Simulation summary

crystal, space group, case, functional, result
LaGaO, P4/nmm, -, r2SCAN, maximum local magnetic moment 0.13 Bohr magnetons; magnetization 0.00 T; Fermi-level spin polarization magnitude 0.00 %; E(lowest non-FM order) − E(FM) -16.9 meV per magnetic atom
bismuth magnesium aluminum telluride BiMg₂AlTe₂, P3m1, (112̄0) surface plane, r2SCAN+rVV10, ionisation energy 5.15 eV
ordered In₀.₅Ga₀.₅, P4/mmm, (101) surface plane, PBEsol, surface energy γ 0.47 J/m^2
YW₂Si₂C, P4/mmm, -, "r2SCAN, intrinsic part, bands filled at 300 K", "intrinsic spin Hall conductivity calculated with r²SCAN -413 ħ/e S/cm; σ_SH (r2SCAN, spin ∥ spin current) 165 ħ/e S/cm"
lithium barium tin telluride Li₂BaSn₂Te₄, R3̄m, -, r2SCAN+rVV10, magnetic moment per atom 0.00 μB/atom
zirconium niobium nitride ZrNbN₂, R3̄m, -, r2SCAN, formation energy from the elements -1.54 eV atom⁻¹
scandium magnesium nitride Sc₂Mg₁₂N₃, P3̄m1, -, PBEsol, intrinsic resistivity at 300 K 12.7 micro-ohm cm
LiAuZn₂ intermetallic, Fm3̄m, (211) surface plane, r2SCAN, surface energy γ 1.09 J/m^2
strontium aluminum phosphide Sr₃Al₂P₄, C2/c, (100) surface plane, r2SCAN+rVV10, surface energy γ 0.80 J/m^2
Heusler Cu₂HfAl, -, -, PBEsol, magnetic moment per atom 0.00 μB/atom
Mo₈BS₁₆Br₃, R32, (0001) surface plane, r2SCAN+rVV10, surface energy γ 0.13 J/m^2
Mg₂Hg intermetallic, I4/mmm, -, r2SCAN, bulk elastic modulus 52 GPa
CaSi₃F, P3̄m1, -, r2SCAN, bulk elastic modulus 82 GPa
Rb2Se2O7, C2/c, (100) surface, r2SCAN, ionisation energy 7.18 eV
LiB₂C₂, P3̄m1, -, r2SCAN, formation energy from the elements -0.04 eV atom⁻¹
ordered In₁.₇₅Al₀.₂₅O₃, P4₂/nmc, temperature: 300, "Boltzmann equation in PET-MAD, on a structure that the potential relaxed and DFT didn't", "average κ_L at 300 K (MLIP, BTE) 2.61 W/mK; maximum directional lattice thermal conductivity κ_lat at T = 300 K (BTE with MLIP force constants) 2.85 W/mK; smallest eigenvalue of κ_lat (ML potential, phonon BTE, T = 300 K) 2.13 W/mK; κ_L anisotropy (max/min) at 300 K from the phonon BTE with an ML potential 1.34; isotropic average of κ_l at 300 K in the absence of isotopic disorder (MLFF-based Boltzmann transport calculation) 2.61 W/mK; MLIP-predicted mean relative line width of the phonon modes at 300 K from the Peierls-Boltzmann equation 4.22 %"